alpha-quartz silicon dioxide (P3_221), interstitial O neighboring Sn at the Si position, in the q = -2 charge state / DFT (r2SCAN) (remark: such values missed their lab check; the frozen core may make Si's shifts 10 to 20% too large) / initial-state Si 2p binding-energy shift from the perfect crystal (one atom 2.2 Å from the defect's centre) -2.46 eV / initial-state Si 2p binding-energy shift from the perfect crystal (one atom 2.9 Å from the defect's centre) -1.92 eV / initial-state Si 2p binding-energy shift from the perfect crystal (one atom 3.2 Å from the defect's centre) -1.95 eV / initial-state Si 2p binding-energy shift from the perfect crystal (one atom 3.6 Å from the defect's centre) -1.76 eV / initial-state Si 2p binding-energy shift from the perfect crystal (one atom 4.2 Å from the defect's centre) -1.63 eV
diamond cubic Si (Fd-3m), interstitial Be, charge +2 / DFT (r2SCAN) (remark: such values missed their lab check; one k-point can split like atoms by about 0.3 eV; the frozen core may make Si's shifts 10 to 20% too large) / initial-state Si 2p binding-energy shift from the perfect crystal (mean over 4 atoms 2.4 Å from the defect's centre) 0.97 eV / initial-state Si 2p binding-energy shift from the perfect crystal (mean over 6 atoms 2.7 Å from the defect's centre) 0.91 eV / initial-state Si 2p binding-energy shift from the perfect crystal (mean over 5 atoms 4.5 Å from the defect's centre) 0.55 eV
disilicon dinitride oxide (Cmc2_1), C at the N position, in the q = -1 charge state / DFT (r2SCAN) (remark: such values missed their lab check; the frozen core may make Si's shifts 10 to 20% too large) / initial-state Si 2p binding-energy shift from the perfect crystal (mean over 3 atoms 1.7 Å from the defect's centre) -1.58 eV / initial-state Si 2p binding-energy shift from the perfect crystal (one atom 3.1 Å from the defect's centre) -0.68 eV / initial-state Si 2p binding-energy shift from the perfect crystal (one atom 3.3 Å from the defect's centre) -0.67 eV
4H-SiC (P63mc), Ge on Si's site next to O on C's site, 4H polytype, charge 0, on the Si site with 4 C at 1.89 to 1.90 Å and the C site with 4 Si at 1.89 Å / DFT (r2SCAN) (remark: such values missed their lab check; the frozen core may make Si's shifts 10 to 20% too large) / initial-state Si 2p binding-energy shift from the perfect crystal (one atom 2.2 Å from the defect's centre) 0.30 eV / initial-state Si 2p binding-energy shift from the perfect crystal (mean over 2 atoms 2.3 Å from the defect's centre) 0.51 eV / initial-state Si 2p binding-energy shift from the perfect crystal (one atom 3.1 Å from the defect's centre) 0.00 eV / initial-state Si 2p binding-energy shift from the perfect crystal (one atom 3.5 Å from the defect's centre) -0.11 eV / initial-state Si 2p binding-energy shift from the perfect crystal (one atom 4.2 Å from the defect's centre) 0.06 eV / initial-state Si 2p binding-energy shift from the perfect crystal (one atom 4.8 Å from the defect's centre) 0.19 eV
zincblende SiGe, Tc at the Si position, ordered alloy, charge state -1 / DFT (r2SCAN) (remark: such values missed their lab check; one k-point can split like atoms by about 0.3 eV; the frozen core may make Si's shifts 10 to 20% too large) / initial-state Si 2p binding-energy shift from the perfect crystal (mean over 12 atoms 3.9 Å from the defect's centre) -0.33 eV